We ran DFT (r2SCAN) on MgCo2O4 (P4122) and found that its cutoff MFP giving half of the total lattice thermal conductivity at 300 K by the BTE with the r2SCAN meta-GGA is 153.1 nm, its 4ph scattering rate Γ$_{4ph}$ normalised by the total rate for heat-carrying modes at 300 K (BTE with r2SCAN force constants) is 3.4 % and its lattice heat conductivity over linear thermal expansivity (λ$_{lat}$/α) at 300 K with the r2SCAN functional is 5.19 MW/m. When Cs2Rb8Cr11Te16 (Cm) is calculated with DFT (r2SCAN), the cutoff MFP giving half of the total lattice thermal conductivity at 300 K by the BTE with the r2SCAN meta-GGA is 3.5 nm and the 4ph scattering rate Γ$_{4ph}$ normalised by the total rate for heat-carrying modes at 300 K (BTE with r2SCAN force constants) is 19.6 %. We ran r²SCAN+rVV10 on MnTe (F-43m) and found that its cutoff MFP giving half of the total lattice thermal conductivity at 300 K by the BTE with the r2SCAN meta-GGA is 264.6 nm and its 4ph scattering rate Γ$_{4ph}$ normalised by the total rate for heat-carrying modes at 300 K (BTE with r2SCAN force constants) is 46.9 %. When MoB$_2$S$_4$ (P$\bar{6}$m2) is calculated with r²SCAN+rVV10, the cutoff MFP giving half of the total lattice thermal conductivity at 300 K by the BTE with the r2SCAN meta-GGA is 192.1 nm, the r2SCAN-BTE orientationally averaged lattice thermal conductivity at 300 K in the isotopically pure limit is 102.99 W m⁻¹ K⁻¹ and the 4ph scattering rate Γ$_{4ph}$ normalised by the total rate for heat-carrying modes at 300 K (BTE with r2SCAN force constants) is 2.0 %. We ran r²SCAN+rVV10 on Be$_6$Al$_4$Si$_8$C$_{11}$N$_4$ (P3m1) and found that its cutoff MFP giving half of the total lattice thermal conductivity at 300 K by the BTE with the r2SCAN meta-GGA is 140.2 nm, its r2SCAN-BTE orientationally averaged lattice thermal conductivity at 300 K in the isotopically pure limit is 117.04 W m⁻¹ K⁻¹ and its 4ph scattering rate Γ$_{4ph}$ normalised by the total rate for heat-carrying modes at 300 K (BTE with r2SCAN force constants) is 2.2 %. When Li$_2$ScMgSnSb (R3m) is calculated with DFT (r2SCAN), the cutoff MFP giving half of the total lattice thermal conductivity at 300 K by the BTE with the r2SCAN meta-GGA is 36.1 nm, the 4ph scattering rate Γ$_{4ph}$ normalised by the total rate for heat-carrying modes at 300 K (BTE with r2SCAN force constants) is 13.3 % and the fraction of bulk lattice thermal conductivity retained at a grain size of 50 nm at 300 K (r2SCAN) is 57 %. When PbPtSe$_3$ (Cmcm) is calculated with r²SCAN+rVV10, the cutoff MFP giving half of the total lattice thermal conductivity at 300 K by the BTE with the r2SCAN meta-GGA is 14.4 nm and the 4ph scattering rate Γ$_{4ph}$ normalised by the total rate for heat-carrying modes at 300 K (BTE with r2SCAN force constants) is 10.5 %. When Pb$_{15}$TiO$_{17}$ (Pmm2) is calculated with r²SCAN+rVV10, the cutoff MFP giving half of the total lattice thermal conductivity at 300 K by the BTE with the r2SCAN meta-GGA is 22.9 nm, the r2SCAN-BTE orientationally averaged lattice thermal conductivity at 300 K in the isotopically pure limit is 3.71 W m⁻¹ K⁻¹ and the 4ph scattering rate Γ$_{4ph}$ normalised by the total rate for heat-carrying modes at 300 K (BTE with r2SCAN force constants) is 9.4 %.